Computed values

Compound	Space group	System	Method	Remark	Result
Cl4 Cu1 Sc1	No. 82	-	vdW-DF3-opt2	-	energy of formation -1.63 eV/atom
Ir1 Mn1 Ni1 V1	No. 47	-	DFT-PBEsol	doubtful	density of states within about 0.2 eV of the Fermi level 0.773 states/eV per atom; mean Fermi velocity 3.338 10⁵ m/s; spin polarisation near the Fermi level 2.20 %; largest spin moment on one atom 1.888 μB
ordered AlP0.75As0.25	No. 121	-	DFT-r2SCAN	-	lattice constant a 5.522 Å; lattice constant c 11.04 Å; density 2.720 g/cm³; mean distance to the nearest neighbour 2.380 Å; shortest distance from P to its first shell of neighbours 2.369 Å; longest distance from P to its first shell of neighbours 2.378 Å
Ca1 O3 Sr2	No. 164	biaxial ε∥ = -1%, (0001) plane	rigid-ion Morse (force field)	-	energy relative to the unstrained cell 1.308 meV/atom; mean in-plane stress, positive in tension -1.358 GPa
N4 Nb1 Ta2 V1	No. 25	-	TM	-	energy of formation -1.24 eV/atom
Hg1 Mg2 Se5 Zn2	No. 160	+3% [11-20] uniaxial strain	DFT-r2SCAN	-	lowest optical phonon at the zone centre (negative if imaginary) 20.46 cm⁻¹
CsNaCdS2	I-4m2	-	DSH	-	calculated band gap 3.48 eV
A15 Nb3Si	No. 223	-0.5% [110] uniaxial strain	DFT-r2SCAN	-	density of states within about 0.2 eV of the Fermi level 1.284 states/eV per atom; energy relative to the unstrained cell 0.215 meV/atom; uniaxial stress, positive in tension -0.925 GPa
Al1 Ga1 In2 Sc8	No. 44	-	DFT (LDA)	-	calculated band gap 0.00 eV
Bi1 Cs1 Na2	No. 59	-1.5% [010] uniaxial strain	DFT-r2SCAN	without LO-TO splitting	top optical phonon 184 cm-1
Cd2 Mg1 Te4 Zn1	No. 8	-	DFT-HSE06	-	energy of formation -0.70 eV/atom
Cu1 Se4 W1	No. 13	-	DFT-HSE06	-	calculated band gap 0.00 eV
Re1 Se1 Te3 Ti1	No. 156	-	LDA (VWN)	-	density of states within about 0.2 eV of the Fermi level 0.642 states/eV per atom
Ag1 Au1 Mg1 Y1	No. 216	-	DFT-PBEsol	-	volume 20.2 Å³/atom
Au4 Ti1	No. 87	biaxial ε∥ = +0.8%, (110) plane	EAM (force field)	without LO-TO splitting	top optical phonon 189 cm-1
SnGe	P3m1	at 1.5 GPa	PET-OMat-S (machine-learned potential)	-	lowest optical phonon at the zone centre (negative if imaginary) 31.18 cm⁻¹